Simulation summary

We ran r²SCAN+rVV10 on Ge(111), with one H on each top Ge atom, after replacing 4.8 H per nm² by I (1.25 nm² cell) and found that its Bader charge state (average net charge) of newly added I attached to 1 Ge is -0.31 e and its mean I-Ge bond length for added I bonded to 1 Ge is 2.535 Å.
When initially unpassivated aluminum (111) surface with nitrogen adsorbed to an areal density of 3.6 atoms/nm² (0.83 nm² slab cell) is calculated with r²SCAN+rVV10 (remark: a rebuilt layer, which a real surface needn't reach), the Bader charge state (average net charge) of newly added N attached to 3 Al is -2.41 e and the mean N-Al bond length for added N bonded to 3 Al is 1.812 Å.
We ran r²SCAN+rVV10 on initially bare Mo(110), after adsorbing 7.2 F per nm² (0.84 nm² cell) and found that its Bader charge state (average net charge) of newly added F attached to 3 Mo is -0.75 e and its mean F-Mo bond length for added F bonded to 3 Mo is 2.253 Å.
When initially unpassivated nickel (111) surface with hydrogen adsorbed to an areal density of 6.4 atoms/nm² (0.62 nm² slab cell) is calculated with r²SCAN+rVV10, the average Bader partial charge on added H in an fcc hollow with 3-fold Ni coordination is -0.29 e and the average d(H–Ni) (added H at fcc site, bound to 3 Ni) is 1.695 Å.